Simulation summary

CaRuCoSi2 in I-4m2
functional: MACE-MPA-0 (machine-learned potential)
second-order elastic constant C44: 59.99 GPa
Poisson's ratio ν_H in the Hill approximation: 0.259
aggregate compressional wave velocity V_P: 5.965 km/s
polycrystalline shear wave velocity: 3.403 km/s
Debye temperature Θ_D from the average sound velocity: 445.1 K

LiZrIrSn in F-43m
functional: HSE06
second-order elastic constant C44: 110.9 GPa
Poisson's ratio ν_H in the Hill approximation: 0.268
aggregate compressional wave velocity V_P: 5.145 km/s
polycrystalline shear wave velocity: 2.899 km/s
Debye temperature Θ_D from the average sound velocity: 376.1 K

Li2HgI4 in P-42m
functional: PET-OMAD-S (machine-learned potential)
second-order elastic constant C44: 7.33 GPa
Poisson's ratio ν_H in the Hill approximation: 0.324
aggregate compressional wave velocity V_P: 1.880 km/s
polycrystalline shear wave velocity: 0.960 km/s
Debye temperature Θ_D from the average sound velocity: 97.75 K

TiAuZn2 in Fm-3m
functional: HSE06
second-order elastic constant C44: 61.89 GPa
Poisson's ratio ν_H in the Hill approximation: 0.381
aggregate compressional wave velocity V_P: 4.125 km/s
polycrystalline shear wave velocity: 1.808 km/s
Debye temperature Θ_D from the average sound velocity: 244.8 K

Ti2WAl3 in P-3m1
functional: PET-OMAD-S (machine-learned potential)
second-order elastic constant C44: 46.52 GPa
Poisson's ratio ν_H in the Hill approximation: 0.318
aggregate compressional wave velocity V_P: 5.648 km/s
polycrystalline shear wave velocity: 2.916 km/s
Debye temperature Θ_D from the average sound velocity: 390.4 K

TlAu2Sb in R-3m
functional: PET-OMAD-S (machine-learned potential)
second-order elastic constant C44: 19.62 GPa
Poisson's ratio ν_H in the Hill approximation: 0.434
aggregate compressional wave velocity V_P: 2.369 km/s
polycrystalline shear wave velocity: 0.810 km/s
Debye temperature Θ_D from the average sound velocity: 96.00 K

MgHg5Se4Te2 in P31m
functional: PBEsol
second-order elastic constant C44: 11.31 GPa
maximum zone-centre phonon frequency ω_max of the modelled cell: 250.0 cm-1
Poisson's ratio ν_H in the Hill approximation: 0.370
aggregate compressional wave velocity V_P: 2.949 km/s
polycrystalline shear wave velocity: 1.339 km/s
Debye temperature Θ_D from the average sound velocity: 144.2 K

Li2InAlTe4 in I-4
functional: PET-MAD-S 1.6+D3(BJ) (machine-learned potential)
second-order elastic constant C44: 19.31 GPa
maximum zone-centre phonon frequency ω_max of the modelled cell: 344.1 cm-1
Poisson's ratio ν_H in the Hill approximation: 0.297
aggregate compressional wave velocity V_P: 3.202 km/s
polycrystalline shear wave velocity: 1.721 km/s
Debye temperature Θ_D from the average sound velocity: 182.6 K

ordered Ti2Ga0.5In0.5 in P-6m2
functional: PET-MAD-S 1.6 (machine-learned potential)
second-order elastic constant C44: 47.49 GPa
Poisson's ratio ν_H in the Hill approximation: 0.296
aggregate compressional wave velocity V_P: 5.459 km/s
polycrystalline shear wave velocity: 2.939 km/s
Debye temperature Θ_D from the average sound velocity: 378.1 K

Cd5HgS5Se in P3m1
functional: Stillinger-Weber (force field)
second-order elastic constant C44: 33.31 GPa
Poisson's ratio ν_H in the Hill approximation: 0.247
aggregate compressional wave velocity V_P: 4.455 km/s
polycrystalline shear wave velocity: 2.583 km/s
Debye temperature Θ_D from the average sound velocity: 290.5 K

YZnCuSi2 in I-4m2
functional: PET-OMAD-S (machine-learned potential)
second-order elastic constant C44: 50.40 GPa
Poisson's ratio ν_H in the Hill approximation: 0.287
aggregate compressional wave velocity V_P: 5.487 km/s
polycrystalline shear wave velocity: 2.999 km/s
Debye temperature Θ_D from the average sound velocity: 395.6 K

Cd5SeTe4 in R3m
functional: Stillinger-Weber (force field)
second-order elastic constant C44: 19.68 GPa
Poisson's ratio ν_H in the Hill approximation: 0.292
aggregate compressional wave velocity V_P: 3.539 km/s
polycrystalline shear wave velocity: 1.917 km/s
Debye temperature Θ_D from the average sound velocity: 199.3 K

Mg2Ir3Sb in P-3m1
functional: PET-MAD-S 1.6 (machine-learned potential)
second-order elastic constant C44: 73.82 GPa
Poisson's ratio ν_H in the Hill approximation: 0.271
aggregate compressional wave velocity V_P: 4.457 km/s
polycrystalline shear wave velocity: 2.497 km/s
Debye temperature Θ_D from the average sound velocity: 333.0 K

SrZn2N2 in P-3m1
functional: PET-OMAD-S (machine-learned potential)
second-order elastic constant C44: 86.54 GPa
Poisson's ratio ν_H in the Hill approximation: 0.222
aggregate compressional wave velocity V_P: 6.083 km/s
polycrystalline shear wave velocity: 3.638 km/s
Debye temperature Θ_D from the average sound velocity: 507.6 K

Lu3MoO6 in R-3
functional: PET-OMat-S (machine-learned potential)
second-order elastic constant C44: 66.29 GPa
Poisson's ratio ν_H in the Hill approximation: 0.314
aggregate compressional wave velocity V_P: 5.316 km/s
polycrystalline shear wave velocity: 2.766 km/s
Debye temperature Θ_D from the average sound velocity: 385.9 K

CaB2GeO6 in R-3
functional: PET-OMat-S (machine-learned potential)
second-order elastic constant C44: 38.66 GPa
Poisson's ratio ν_H in the Hill approximation: 0.293
aggregate compressional wave velocity V_P: 7.460 km/s
polycrystalline shear wave velocity: 4.034 km/s
Debye temperature Θ_D from the average sound velocity: 614.6 K

Ba2WMoO8 in I-4
functional: PET-OMat-S (machine-learned potential)
second-order elastic constant C44: 23.56 GPa
Poisson's ratio ν_H in the Hill approximation: 0.317
aggregate compressional wave velocity V_P: 3.967 km/s
polycrystalline shear wave velocity: 2.055 km/s
Debye temperature Θ_D from the average sound velocity: 263.5 K

Co2AgSn4 in R-3m
functional: MACE-MPA-0 (machine-learned potential)
second-order elastic constant C44: 37.73 GPa
Poisson's ratio ν_H in the Hill approximation: 0.304
aggregate compressional wave velocity V_P: 4.030 km/s
polycrystalline shear wave velocity: 2.137 km/s
Debye temperature Θ_D from the average sound velocity: 261.8 K

Cd3Zn3Se5Te in P3m1
functional: Stillinger-Weber (force field)
second-order elastic constant C44: 24.05 GPa
Poisson's ratio ν_H in the Hill approximation: 0.292
aggregate compressional wave velocity V_P: 4.204 km/s
polycrystalline shear wave velocity: 2.278 km/s
Debye temperature Θ_D from the average sound velocity: 255.4 K

In2Mg in I4/mcm
functional: SevenNet-l3i5 (machine-learned potential)
second-order elastic constant C44: 8.38 GPa
Poisson's ratio ν_H in the Hill approximation: 0.396
aggregate compressional wave velocity V_P: 2.759 km/s
polycrystalline shear wave velocity: 1.144 km/s
Debye temperature Θ_D from the average sound velocity: 130.8 K

KMgPCl6 in P312
functional: PET-MAD-S 1.6 (machine-learned potential)
second-order elastic constant C44: 8.44 GPa
Poisson's ratio ν_H in the Hill approximation: 0.325
aggregate compressional wave velocity V_P: 3.795 km/s
polycrystalline shear wave velocity: 1.933 km/s
Debye temperature Θ_D from the average sound velocity: 214.0 K

CaPdBi2O6 in R3
functional: SevenNet-l3i5 (machine-learned potential)
second-order elastic constant C44: 38.34 GPa
Poisson's ratio ν_H in the Hill approximation: 0.356
aggregate compressional wave velocity V_P: 4.244 km/s
polycrystalline shear wave velocity: 2.006 km/s
Debye temperature Θ_D from the average sound velocity: 274.2 K

ZnAl6SnN8 in P-42m
functional: PET-OMat-S (machine-learned potential)
second-order elastic constant C44: 146.3 GPa
Poisson's ratio ν_H in the Hill approximation: 0.248
aggregate compressional wave velocity V_P: 8.701 km/s
polycrystalline shear wave velocity: 5.035 km/s
Debye temperature Θ_D from the average sound velocity: 738.8 K

MgZr4Ag in P4/mmm
functional: EAM (force field)
second-order elastic constant C44: 50.47 GPa
Poisson's ratio ν_H in the Hill approximation: 0.356
aggregate compressional wave velocity V_P: 4.649 km/s
polycrystalline shear wave velocity: 2.199 km/s
Debye temperature Θ_D from the average sound velocity: 263.1 K